At the HSE06 level, the C–vacancy complex (C_N–V_N) in hexagonal BN (at the measured lattice, charge +1, spin 1/2, about Cs symmetry, nucleus: B with 2 N at 1.43 to 1.44 Å and 1 C at 1.54 Å, 1.54 Å from the atom with the most spin) (remark: in a test radical the isotropic part was over 25% off the all-electron value) shows an isotropic hyperfine parameter a for ¹¹B of -18.3 MHz and an A_dip(¹¹B) (A∥ = A_iso + 2A_dip) of -1.72 MHz.